Calculated properties

tetragonal NdOsSi3 (I4mm, tetragonal)
functional: r2SCAN
N(E_F) with SOC: 0.36 per eV per atom

cubic RhPtAs (F-43m, cubic)
functional: r2SCAN
N(E_F) with SOC: 0.62 per eV per atom